{"compound": "YVO4", "space_group": "I41/amd", "system": "neutral V vacancy, 36-atom cell", "method": "r²SCAN", "total spin magnetic moment of the cell [Bohr magnetons]": 1.003, "largest atomic spin magnetic moment [Bohr magnetons]": 0.387}
{"compound": "aluminum arsenide", "system": "(110) surface slab, about 14 Å thick", "method": "PBEsol", "lattice parameter a [Å]": 4.020, "lattice parameter b [Å]": 5.685, "⟨dNN⟩ [Å]": 2.443, "vertical distance between the top and bottom atoms [Å]": 12.47}
{"compound": "PbZn6La2Si3", "space_group": "P-6m2", "method": "PBEsol", "remark": "doubtful: the cell and its end members may not have kept one structure", "energy of mixing ΔE_mix (reference states: LaZn3Si2 and LaZn3Pb2, both in space group P6/mmm) [meV/atom]": 27.38}
{"compound": "PbGeO3", "space_group": "R3c", "system": "neutral Ge-on-Pb antisite, 30-atom cell, from the pure elements", "method": "PBE", "formation enthalpy [eV]": 0.7}